We ran HSE06 on AgRh$_2$Zr$_2$ (P4/mbm) (remark: doubtful: it includes the strain energy of another functional's geometry) and found that its formation enthalpy is -0.74 eV/atom.
We ran PBEsol on KTlLiRhF6 (F-43m) and found that its formation enthalpy is -2.18 eV/atom.
We ran HSE06 on GaReSi (P4/nmm) (remark: doubtful: it includes the strain energy of another functional's geometry) and found that its formation enthalpy is -0.42 eV/atom.
When Zn$_3$Au$_2$Ni (P4/mmm) is calculated with PBEsol, the formation enthalpy is -0.23 eV/atom.